Crystal; Space group; Case; Theory; Remark; Result; measured
trigonal Hf1 N1 Ta1; No. 156; with the lattice vectors of HfZrN; MS2; -; "density of states within about 0.2 eV of the Fermi level 0.251 states/eV per atom; mean Fermi velocity 4.301 10⁵ m/s"; -
trigonal Al3 B1 P3 Sb1; No. 156; -; GGA-PBEsol; -; density of states within about 0.2 eV of the Fermi level 0.152 states/eV per atom; -
Ta2Se; P4/nmm; -2.4% uniaxial strain along [110], other dimensions held; HSE06+D3(BJ); -; "density of states within about 0.2 eV of the Fermi level 0.377 states/eV per atom; energy relative to the unstrained cell 12.58 meV/atom; uniaxial stress, positive in tension -10.26 GPa"; -
tetragonal Cu3 S4 Zr1; No. 121; -; GGA-PBEsol; -; "density of states within about 0.2 eV of the Fermi level 1.073 states/eV per atom; elastic constant C11 85.57 GPa; elastic constant C12 89.69 GPa; elastic constant C13 84.47 GPa; elastic constant C33 92.88 GPa; elastic constant C44 -2.99 GPa"; -
Co2MnIn; Fm-3m; -; r2SCAN+rVV10; -; "density of states within about 0.2 eV of the Fermi level 0.997 states/eV per atom; mean Fermi velocity 2.933 10⁵ m/s; spin polarisation near the Fermi level -56.18 %; largest spin moment on one atom 3.448 μB"; -
tetragonal iron palladium; No. 141; (001)-plane biaxial strain: -0.5%; HSE; -; "density of states within about 0.2 eV of the Fermi level 0.691 states/eV per atom; spin polarisation near the Fermi level -67.05 %; largest spin moment on one atom 3.524 μB; energy relative to the unstrained cell 0.552 meV/atom; mean in-plane stress, positive in tension -0.723 GPa"; unstrained FePd (CuAuI type, P4/mmm): ordered moment 2.85 μB (for Fe)
Ag2In; R3m; -; LDA (VWN); -; density of states within about 0.2 eV of the Fermi level 0.328 states/eV per atom; -
Heusler MnCo2Sn; -; [110] axis strained uniaxially by -1.5%; GGA-PBEsol; -; "density of states within about 0.2 eV of the Fermi level 0.327 states/eV per atom; mean Fermi velocity 5.326 10⁵ m/s; spin polarisation near the Fermi level 82.88 %; largest spin moment on one atom 3.134 μB; energy relative to the unstrained cell 2.097 meV/atom; uniaxial stress, positive in tension -3.535 GPa"; unstrained MnCo2Sn (L2_1, Fm-3m): ordered moment 4 μB (for Mn)
monoclinic Lu2 P4 Sc1 Zr1; No. 10; -; OFR2; -; density of states within about 0.2 eV of the Fermi level 0.216 states/eV per atom; -
cubic Rh3 V1; No. 221; [001] axis strained uniaxially by +2.4%; r²SCAN; -; "density of states within about 0.2 eV of the Fermi level 0.572 states/eV per atom; mean Fermi velocity 4.992 10⁵ m/s; energy relative to the unstrained cell 7.616 meV/atom; uniaxial stress, positive in tension 7.697 GPa"; -
hexagonal As1 Ca1 Pt1; No. 187; -; PBEsol+SOC; -; density of states within about 0.2 eV of the Fermi level 0.432 states/eV per atom; -
rhombohedral Ba1 Co1 Ir2; No. 160; -; WC; -; "density of states within about 0.2 eV of the Fermi level 0.908 states/eV per atom; mean Fermi velocity 2.740 10⁵ m/s; spin polarisation near the Fermi level -13.59 %; largest spin moment on one atom 1.499 μB"; -
tetragonal Mg3 Pd4 Y1; No. 123; -; GGA-PBEsol; -; density of states within about 0.2 eV of the Fermi level 0.356 states/eV per atom; -
hexagonal Ca1 Ga2 Si2; No. 194; with the lattice vectors of CaAl2Si2; LDA; doubtful; density of states within about 0.2 eV of the Fermi level 0.251 states/eV per atom; -
YScAg2; Fm-3m; -; SCAN; -; "density of states within about 0.2 eV of the Fermi level 0.617 states/eV per atom; mean Fermi velocity 5.308 10⁵ m/s"; -
tetragonal C1 Ga2 Ti6; No. 123; uniaxial [001] strain of +2%, laterally clamped; LDA; -; "density of states within about 0.2 eV of the Fermi level 1.057 states/eV per atom; energy relative to the unstrained cell 3.666 meV/atom; uniaxial stress, positive in tension 3.919 GPa"; -